When the (100) face of tetragonal BaFeP (P4/nmm) (13.3 Å thick film) is calculated with GGA-PBEsol, the surface energy γ is 1.09 J m-2.
We ran GGA-PBEsol on Pt substituting for Ni (site 2 of 5) in Co3Ni5Cu2 (P3m1) (20% Pt) and found that its cell length a is 2.536 Å, its lattice parameter c is 20.24 Å, its mean distance between the dopant and its 12 nearest neighbours is 2.593 Å and its volume change per atom is 6.503 %.